A neutral V(Pt) center (site 2 of 5) in tetragonal ScHf₃Pt₁₂ (space group P4/mmm) (relative to the pure elements, supercell of 32 atoms) was studied in DFT-r2SCAN, where its E_f equals 2.41 eV. Within DFT-HSE06, the (110) facet of tetragonal SrPdTe (space group I4₁md) (9.4 Å slab) is found to have a specific surface energy of 0.51 J/m2. Within GW (G₀W₀@r2SCAN), CoI3 (space group R-3) is found to have a calculated minimum vertical band gap of 2.081 eV. Within r2SCAN+D3(BJ)-ATM, the (010) facet of orthorhombic Ca₂PtAu (space group Amm2) (5.8 Å slab) is found to have a work function of 3.05 eV. A film with its surfaces parallel to the (101̄0) planes of Sc₆MnAs₂ (thickness t ≈ 12 Å (ordered-cell indices), Hf substitution at the outermost Sc sites) was studied in HSE03, where its density of electronic states g(E) within roughly 0.2 eV on either side of the Fermi level equals 0.425 states/eV per atom, its degree of spin polarisation around E_F equals -8.86 % and its maximum site-projected spin moment equals 3.287 Bohr magnetons. An In(Hg) center (site 1 of 2) in trigonal Hg₂Zn₄S₅Se (space group P3m1) (1/6 substitution) was studied in DFT-r2SCAN, where its a-axis lattice constant equals 3.947 Å, its cell length c equals 19.83 Å, its ⟨d⟩ from the doped site to its 4 NNs equals 2.504 Å and its volume change per atom equals 0.889 %. rhombohedral LiBaSr₃Bi₃O₁₂ (space group R3̄m) was studied in DFT-HSE06, where its formation energy equals -1.79 eV/atom. Within PBEsol+D3(BJ), a neutral Hg(Cl) center (site 2 of 3) in monoclinic Hg₂AsCl₂ (space group C2/m) (relative to the pure elements, supercell of 40 atoms) (remark: doubtful: it includes the strain energy of another functional's geometry) is found to have an E_f of 2.37 eV. A neutral V(Sb) center in monoclinic SrAuSbSe₃ (space group P2₁/m) (simulation box of 24 atoms) was studied in HSEsol, where its density of electronic states g(E) within roughly 0.4 eV on either side of the Fermi level equals 0.236 states/eV per atom. Within HSE12s, the (101̄0) facet of trigonal Sc₂ZrN₃ (space group P3̄m1) (13.8 Å slab) is found to have a calculated VBM–CBM gap of 0.00 eV. An Au(Co) center in rhombohedral LaCo (space group R3̄m) (1/14 substitution) was studied in SevenNet-l3i5 (machine-learned potential), where its substitution energy equals -0.30 eV. Within HISS, a Sb(P) center in triclinic GaPO₂S₂ (space group P1) (1/6 substitution) is found to have a calculated largest energy gap near the Fermi level of 4.029 eV and a calculated energy gap between occupied and unoccupied states of 4.029 eV.